Computed values

Formula & Space group & Functional & Result \\
\hline
Ni2PdS4 & Fd-3m & DFT-r2SCAN & states at the Fermi level 0.45 per eV per atom \\
Au2 Ba3 Pt7 & R-3m & DFT-r2SCAN & mean Bader charge (Ba) 1.31 e; mean Bader charge (Pt) -0.49 e; mean Bader charge (Au) -0.23 e \\
AgSb3S6 & P21/m & DFT-r2SCAN & states at Fermi level with spin-orbit coupling 0.42 per eV per atom \\
Np1 Pb2 Rb3 Se6 & C2/m & r2SCAN+rVV10 & field gradient Vzz (Pb) -1.00 ×10²¹ V/m²; field gradient's asymmetry (Pb) 0.78 \\
Pd2CuSn & Pmma & DFT-r2SCAN & elastic constant (C11) 170 GPa; elastic constant (C12) 153 GPa; elastic constant (C13) 138 GPa; elastic constant (C22) 181 GPa; elastic constant (C23) 130 GPa; elastic constant (C33) 190 GPa \\
Ga4 Ni1 V3 & Pmn21 & DFT-r2SCAN & mean Bader charge (V) 0.68 e; mean Bader charge (Ni) -0.51 e; mean Bader charge (Ga) -0.39 e \\
Ga12 O19 Sr1 & P63/mmc & DFT-r2SCAN & hole mass (in the ab plane) 2.0 m_e \\
As1 Se2 Y3 & P-3m1 & DFT-r2SCAN & shear modulus 48.1 GPa; Young's modulus 121 GPa; Poisson ratio 0.25; density 5.71 g/cm³; hydrostatic bulk modulus 82.0 GPa; universal anisotropy index 1.3 \\